DFT results

formula & case & theory & remark & result \\
\hline
regular Si-Si bond near the SiO₂/strained-Si₀.₅Ge₀.₅(001) interface (lattice-matched in plane to Si) & 1.5 Å into the Si0.5Ge0.5 from interface 1, at a site bonded to 1 Ge + 1 O + 2 Si, Fermi level at the VBM of Si0.5Ge0.5 & HISS & one site in one model; not checked against measurements & formation energy from the neutral site as built (charge +2) 2.07 eV; formation energy from the neutral site as built (charge 0) 0.00 eV; formation energy from the neutral site as built (charge -1) 1.22 eV \\
regular Si atom (as a self-trapping site) near the interface of SiO2 on Si(001) & 2.3 Å into the amorphous SiO2 from interface 2, at a site bonded to 4 O, Fermi level at the VBM of Si & DFT (r2SCAN) & one site in one model; not checked against measurements & formation energy from the neutral site as built (charge 0) 0.00 eV \\